Computed values

| Formula | Space group | Theory | Remark | Result |
|---|---|---|---|---|
| monoclinic Ga2I4Sr | C2/m | r2SCAN+rVV10 | - | mean atomic volume 38 Å³ per atom |
| trigonal AgB2Li | P3m1 | r²SCAN | - | ΔEf 0.1 eV per atom |
| monoclinic Br3Rb | P2/m | DD-r2SCANH with spin-orbit coupling | - | DD-r2SCANH minimum direct gap minus fundamental gap 0.07 eV |
| cubic Cl6CrCs2Li | Fm-3m | r2SCAN+rVV10 | - | ΔEf -2.1 eV per atom |
| monoclinic Cs3H3S2 | C2/m | the Bethe-Salpeter equation (on r2SCAN's bands) | - | lowest singlet exciton binding energy from the Bethe–Salpeter equation 0.899 eV; E(first bright exciton) − E(S1) 0.000 meV; offset above S1 of the lowest singlet exciton that is not optically dark 0.000 meV; total oscillator strength of the first bright excitonic transition 3.10 per nm³; first bright exciton's oscillator strength in its most strongly absorbed polarisation 9.3 per nm³; singlet–triplet energy gap ΔEST 494.4 meV |
| orthorhombic GaPdY | Pnma | r²SCAN | - | mean atomic volume 20 Å³ per atom |
| hexagonal CuScTe2 | P6_3mc | HSE | - | mean atomic volume 27 Å³ per atom |
| hexagonal BaTl3 | P6_3/mmc | r²SCAN | - | mass density 9.31 g/cm3; energy relative to competing phases 6 meV atom⁻¹; cohesive energy per atom 2.46 eV per atom; DOS at EF 0.48 per eV per atom |
| monoclinic Al7LiN10Si2 | P2_1 | DD-r2SCANH | - | DD-r2SCANH minimum direct gap minus fundamental gap 0.17 eV |
| rhombohedral Bi2CsF7 | R-3m | HSE | - | calculated smallest direct gap 5.91 eV |
| tetragonal AsBiN2Th2 | P-4m2 | r2SCAN+rVV10 | - | mean atomic volume 23 Å³ per atom |
| tetragonal BrGe4La4 | I-4m2 | r2SCAN+rVV10, from the Fermi surface | - | direction-averaged plasma frequency 1.98 eV |
| monoclinic Br4KSb | P2/c | r2SCAN+rVV10 with independent particles and HSE06's gap, where absorption reaches 1 per μm | by direct transitions alone, 0.17 eV above the indirect gap | photon energy at α = 1 × 10⁴ cm⁻¹ 3.72 eV |
| monoclinic O7P2Pt | P2_1/c | Boltzmann equation in r2SCAN | - | ratio of coherence conductivity κc to total lattice thermal conductivity κL at 300 K (BTE with the r2SCAN functional) 5 %; average κL at 300 K (BTE, r2SCAN) 7.80 W m⁻¹ K⁻¹; lattice thermal conductivity anisotropy ratio κ_max/κ_min at 300 K (BTE, r2SCAN) 1.52; smallest principal value of the lattice thermal conductivity tensor at 300 K from the Boltzmann transport equation with r²SCAN 6.64 W m⁻¹ K⁻¹; average relative linewidth ⟨Γ/ω⟩ at 300 K from the r2SCAN phonon Boltzmann equation 1.3 %; r2SCAN lattice thermal conductivity at 300 K for a grain size of 20 nm 2.3 W m⁻¹ K⁻¹ |
| rhombohedral Ba2O8P2Pb | R-3m | r²SCAN | - | mean atomic volume 14 Å³ per atom |
| monoclinic BBe2F2NaO3 | Cc | r2SCAN+rVV10 | - | net magnetic moment μ 0.0 Bohr magnetons per atom |
| trigonal CLu4N2Sn | P3m1 | r²SCAN | - | mean atomic volume 17 Å³ per atom |
| TaAs | I41md | HSE06, intrinsic part, bands filled at 300 K | - | HSE06 SHC -421 ħ/e S/cm; HSE06 spin Hall conductivity with spin polarization parallel to the spin current 136 ħ/e S/cm |
| YRh3Ga2 | Imma | r2SCAN+rVV10 | - | net magnetic moment μ 0.0 Bohr magnetons per atom |
| rhombohedral O7P2Zr | R-3 | vdW-DF3-opt2 | - | net magnetic moment μ 0.0 Bohr magnetons per atom |
| cubic CeLiPd6 | Fm-3m | r²SCAN | - | ΔEf -0.6 eV per atom |
| trigonal C3ScTa2 | P-3m1 | r²SCAN | - | mean atomic volume 11 Å³ per atom |
| cubic AsB | F-43m | r2SCAN, under hydrostatic pressure | - | bulk modulus under hydrostatic pressure 141 GPa |
| orthorhombic Bi4BrI3 | Cmc2_1 | r2SCAN+rVV10 | - | ΔEf -0.4 eV per atom |